1. Hg3CdSe4 (space group Pmn21), (110) surface, ending in HgSe over HgSe, HgSe and CdSe: r2SCAN+rVV10 isotropic part of the surface stress tensor (positive for tension) 0.3 N/m